Within rev-vdW-DF2, the reaction Ni(NO)* → Ni* + NO* on Ni-terminated δ-Ni2Si(100) (axes b < a < c) (remark: an earlier saddle may be higher) is found to have a breaking Ni-O bond distance at the TS of 2.51 angstrom, a magnitude of the TS imaginary frequency with the slab atoms held fixed of 95 cm^-1, a net charge on the adsorbate at the saddle point (Bader partitioning) of -0.35 e and a ZPE(TS) − ZPE(reactant state) of -0.02 eV.